Computed values

α-cristobalite SiO2(101) with 4.9 single silanols per nm², reaction O-SiMe3* + Ti(OiPr)4 → O-Ti(OiPr)3* + SiMe3(OiPr) (inhibitor's displacement; following O-H* + SiMe3(NMe2) → O-SiMe3* + HNMe2; the grafted Si is bonded to one O of the surface), 1.63 nm² cell
functional: r2SCAN+rVV10
remark: not checked against measurements
E_ads of the unreacted molecule (negative = bound): -1.46 eV
reaction energy ΔE, separated reactants → separated products: -0.51 eV
reaction energy for the lowest-energy site found, between separated reactants and separated products: -0.73 eV
E(adsorbed products) − E(separated reactants), before desorption: -0.86 eV
E_des of the gaseous product: 0.35 eV